Within ωB97M-V//ωB97X-D3(BJ), the gas-phase dissociative ionization e⁻ + EtSH → CH3CHSH + H⁺ + 2 e⁻ (parent molecule: ethanethiol) (remark: not checked against measurements) is found to have a thermodynamic threshold energy at 0 K of 17.40 eV.
Within r2SCAN on r2SCAN+rVV10 geometries, intact adsorbed B2H6 on Ru(0001)-p(2×2)-O (θ = 1/4, hcp sites) (coverage 0.99 per nm²) (remark: at best metastable, as a reacted form is lower) is found to have a surface work function in the presence of the adsorbate of 4.89 eV.
Within transition-state theory with Eckart tunneling on r2SCAN-D4//ωB97X-D3(BJ), the gas-phase abstraction InF3 + CH3 → InF2 + CH3F is found to have a log₁₀[k_∞(100 °C)/(cm³ molec⁻¹ s⁻¹)] of -16.8, a log₁₀[k_∞(200 °C)/(cm³ molec⁻¹ s⁻¹)] of -15.7, a log₁₀[k_∞(300 °C)/(cm³ molec⁻¹ s⁻¹)] of -15.0 and a log₁₀[k_∞(400 °C)/(cm³ molec⁻¹ s⁻¹)] of -14.5.
Within rev-vdW-DF2, an ordered monolayer of the aminosilane C16H34F3NSi (O-H* + R-SiMe2(NMe2) → O-SiMe2R* + HNMe2, R = 12,12,12-trifluorododecyl) on α-quartz SiO2(0001) with a surface concentration of geminal silanols of 9.7 × 10¹⁴ cm⁻² (1.95 molecules per nm², 2 per cell) (remark: this kind of calculation missed its lab check) is found to have a film thickness from the topmost atom of the uncoated substrate to the topmost atom of the monolayer, ignoring hydrogen of 9.6 Å.
Within r2SCAN on r2SCAN+rVV10 geometries, the reaction P-O + H2 → P-H + H-O of one molecule with one P-O bond in borophosphosilicate glass with a 3:2:14 molar ratio of boron to phosphorus to silicon (model composition Si28B6P4O75) (mean over 3 typical bonds) (remark: barely checked against measurements; the glass is a bond-switching model; probably about 0.2 eV too low, to judge by coupled cluster on molecules; the H passes by way of another atom; at some sites a higher saddle may lie on the way) is found to have a saddle-point energy (isolated molecule + pristine glass taken as zero) of 2.26 eV and a barrier height from the molecule's lowest-energy configuration adjacent to the bond of 2.15 eV.
MoO2Cl2(ads) → MoO2Cl(ads) + Cl(ads) on tetragonal MoSi2(112) (Si termination, Cl precoverage 8.1 nm⁻²) (1.24 nm² cell) was studied in r2SCAN+rVV10//rev-vdW-DF2 (remark: the same calculation in rev-vdW-DF2 missed its lab check on clean surfaces' barriers; the layer has a lower arrangement that the search missed; the surface itself rearranges; the layer rearranges into a higher form than its reference, and a lower one may exist; may include a further rebuilding of the surface; no saddle was found on the path), where its top of the proposed energy profile, with the gas-phase reactant as the zero of energy equals -0.81 eV and its E_max(covered) − E_max(clean) along the proposed path, each referenced to the gas equals 2.46 eV.
Within RPBE//rev-vdW-DF2, the reaction CH2CHC(O)CHCCHC* → CHCHC(O)CHCCHC* + H* on Ni(111) (remark: not checked against measurements) is found to have a reaction energy E_rxn, non-interacting separate adsorbates of 0.16 eV.
Within HSE06-D3(BJ)//r2SCAN+rVV10, the etch step (*Si)2SiF2 + H(g) → (*Si)SiHF2 + *Si• (H• breaking the Si-Si back bond; once the site has reacted with 1 F2) on (2×1)-reconstructed Si(100) carrying one F on every dimer atom (1.18 nm² cell) (remark: not checked against measurements) is found to have a reaction energy with the separated reactants as the zero of energy of -1.19 eV.